Calculations on β-GaAlO3 (temperature: 300) with r2SCAN yield a highest principal lattice thermal conductivity (LTC) at 300 K from an r2SCAN phonon BTE calculation of 37.10 W m-1 K-1, a directionally averaged lattice thermal conductivity κ_l at 300 K for a monoisotopic composition (Peierls–Boltzmann equation, r2SCAN) of 26.85 W m-1 K-1, a proportion of heat-carrying phonon scattering due to four-phonon interactions in an r2SCAN BTE calculation at 300 K of 3.0 %, a phonon mean free path at 50% cumulative lattice thermal conductivity at 300 K (BTE, r2SCAN) of 74.0 nm, an a-axis lattice thermal conductivity at 300 K (r2SCAN, phonon BTE) of 19.23 W m-1 K-1 and a b-axis κ_l at T = 300 K obtained by solving the BTE with the r²SCAN functional of 37.10 W m-1 K-1.

With r2SCAN, we obtain for SrCa2Co3N3 (Cmmm) (temperature: 300) (remark: without scattering by spins) a highest principal lattice thermal conductivity (LTC) at 300 K from an r2SCAN phonon BTE calculation of 64.46 W m-1 K-1, a directionally averaged lattice thermal conductivity κ_l at 300 K for a monoisotopic composition (Peierls–Boltzmann equation, r2SCAN) of 27.39 W m-1 K-1, an a-axis lattice thermal conductivity at 300 K (r2SCAN, phonon BTE) of 6.36 W m-1 K-1, a b-axis κ_l at T = 300 K obtained by solving the BTE with the r²SCAN functional of 9.40 W m-1 K-1 and a c-axis phonon thermal conductivity κ_ph at T = 300 K (Boltzmann transport equation, r²SCAN meta-GGA) of 64.46 W m-1 K-1.